Calculated properties

ThIr3B2 (P6/mmm) by r2SCAN → DOS(EF) (with SOC) 0.31 per eV per atom
UNi4Al (F-43m) by r2SCAN → DOS(EF) (with SOC) 0.74 per eV per atom